DFT results

| formula | symmetry | functional | result |
|---|---|---|---|
| RbFeCrF₆ | C2, no. 5 | r²SCAN+U | Cr–F nearest-neighbor distance 1.91 Å; Fe–F nearest-neighbor distance 2.07 Å; Rb–F nearest-neighbor distance 2.80 Å |
| Ni₃(P₂O₇)₂ | P-1, no. 2 | r²SCAN+U+rVV10 | P–O nearest-neighbor distance 1.50 Å; Ni–O nearest-neighbor distance 1.92 Å |